Calculated properties

formula & symmetry & case & functional & remark & energy of formation [eV] \\
\hline
ordered Si$_{0.875}$Ge$_{0.125}$ & P$\bar{4}$3m, no. 215 & neutral germanium vacancy defect, supercell of 32 atoms, under silicon-rich conditions & r²SCAN & doubtful: it includes the strain energy of another functional's geometry & 4.27 \\
orthorhombic MgSiN2 & Pna21 & neutral Mg vacancy, 32-atom cell, from the pure elements & r²SCAN & - & 6.54 \\
theta-aluminium oxide & - & neutral aluminum vacancy defect (6-fold site), supercell of 30 atoms, under oxygen-rich conditions & LDA & doubtful: it includes the strain energy of another functional's geometry & 4.76 \\
C54 titanium disilicide & Fddd, no. 70 & neutral titanium vacancy defect, supercell of 36 atoms, under silicon-rich conditions & r²SCAN & doubtful: it includes the strain energy of another functional's geometry & 2.51 \\
spinel cadmium selenochromite & Fd$\bar{3}$m, no. 227 & neutral cadmium-on-chromium antisite defect, vs. pure elements, 28 atoms/cell & r²SCAN & - & 1.78 \\
lautite (CuAsS) & - & neutral argon interstitial, vs. pure elements, 24 atoms/cell & r2SCAN+SOC & doubtful: it includes the strain energy of another functional's geometry & 3.56 \\
SrSO3 & P21/m & neutral O vacancy (site 1 of 2), 30-atom cell, from the pure elements & GGA-PBEsol & - & 3.63 \\
ordered Ga$_{0.75}$In$_{0.125}$Al$_{0.125}$N & P$\bar{4}$2m, no. 111 & neutral nitrogen vacancy defect (next to 1 Al and 3 Ga), vs. pure elements, 32 atoms/cell & GGA-PBEsol & - & 4.10 \\
Pt$_2$Ge & P31m, no. 157 & neutral platinum vacancy defect (11-fold site), supercell of 27 atoms, under platinum-rich conditions & PET-MAD-S 1.6 (machine-learned potential) & - & 0.06 \\
CoAg$_2$Cu & Cm, no. 8 & neutral cobalt-on-silver antisite defect (next to 7 Ag, 3 Co and 2 Cu), vs. pure elements, 24 atoms/cell & GGA-PBEsol & - & 0.33 \\
AlB3P4 & P-43m & neutral P interstitial, 32-atom cell, from the pure elements & SevenNet-0 (machine-learned potential) & - & 2.15 \\
ordered Ga$_{0.25}$Al$_{0.75}$N & P$\bar{4}$2m, no. 111 & neutral gallium-on-aluminum antisite defect (site 1 of 2), referenced to the elemental phases, 32 atoms per supercell, biaxial ε$_∥$ = -3% in (001) & GGA-PBE & doubtful: it includes the strain energy of another functional's geometry & 2.10 \\